DFT results

r²SCAN+rVV10 gives a CuInP2S6-type monolayer of CuInP2Se6 (at +2% biaxial strain, uniform polarization reversal at fixed lattice, at the transition state) (remark: not checked against measurements) a smallest In-Se separation for In atoms having 6 neighbors of 2.77 Å, a largest In–Se interatomic distance for In with 6 neighbours of 2.85 Å, a smallest Cu-Se separation for Cu atoms having 6 neighbors of 2.46 Å and a largest Cu–Se interatomic distance for Cu with 6 neighbours of 3.24 Å.